| crystal | space group | method | result |
|---|---|---|---|
| monoclinic CaMn3V4O12 | C2/m | r2SCAN+U | elastic modulus c44 99.3 GPa; elastic modulus c55 100 GPa; elastic modulus c66 109 GPa; elastic modulus c15 5.8 GPa; elastic modulus c25 -14.1 GPa; elastic modulus c35 -16.8 GPa |
| orthorhombic ScHfAg | Cmcm | r2SCAN | elastic modulus c11 126 GPa; elastic modulus c12 80.0 GPa; elastic modulus c13 53.0 GPa; elastic modulus c22 157 GPa; elastic modulus c23 63.9 GPa; elastic modulus c33 156 GPa |
| Ag4SnBi | F-43m | r2SCAN | elastic modulus c11 93.7 GPa; elastic modulus c12 69.7 GPa; elastic modulus c44 24.9 GPa |
| monoclinic Ti5Ta5Mo2 | C2/m | r2SCAN | elastic modulus c44 56.3 GPa; elastic modulus c55 61.4 GPa; elastic modulus c66 43.2 GPa; elastic modulus c15 8.7 GPa; elastic modulus c25 -4.3 GPa; elastic modulus c35 -12.2 GPa |
| monoclinic Ag2Sn3Se8 | C2/m | r2SCAN+rVV10 | elastic modulus c44 20.6 GPa; elastic modulus c55 21.9 GPa; elastic modulus c66 5.0 GPa; elastic modulus c15 7.0 GPa; elastic modulus c25 6.3 GPa; elastic modulus c35 -2.2 GPa |
| monoclinic C5H4Br2CuN | P2_1/c | r2SCAN+rVV10 | elastic modulus c44 5.7 GPa; elastic modulus c55 4.1 GPa; elastic modulus c66 3.2 GPa; elastic modulus c15 0.4 GPa; elastic modulus c25 0.3 GPa; elastic modulus c35 -1.4 GPa |
| PdAu2Ga2 | C2/m | r2SCAN | elastic modulus c11 112 GPa; elastic modulus c12 110 GPa; elastic modulus c13 105 GPa; elastic modulus c22 142 GPa; elastic modulus c23 117 GPa; elastic modulus c33 150 GPa |
| orthorhombic Sc11Ni4Al9 | Cmmm | r2SCAN | elastic modulus c44 71.8 GPa; elastic modulus c55 77.3 GPa; elastic modulus c66 59.7 GPa |
| tetragonal Ni2IrGe | P4/mmm | r2SCAN | elastic modulus c11 356 GPa; elastic modulus c12 201 GPa; elastic modulus c13 166 GPa; elastic modulus c33 354 GPa; elastic modulus c44 132 GPa; elastic modulus c66 112 GPa |
| tetragonal MgCu4Zn8 | I4/mmm | r2SCAN | elastic modulus c11 217 GPa; elastic modulus c12 49.6 GPa; elastic modulus c13 58.9 GPa; elastic modulus c33 203 GPa; elastic modulus c44 43.9 GPa; elastic modulus c66 27.2 GPa |
| AgHg2InSe4 | Cm | r2SCAN+rVV10 | elastic modulus c44 10.7 GPa; elastic modulus c55 13.4 GPa; elastic modulus c66 10.8 GPa; elastic modulus c15 8.7 GPa; elastic modulus c25 0.7 GPa; elastic modulus c35 1.2 GPa |
| orthorhombic AgGe2SiAs4 | Fmm2 | r2SCAN | elastic modulus c44 35.9 GPa; elastic modulus c55 35.8 GPa; elastic modulus c66 25.4 GPa |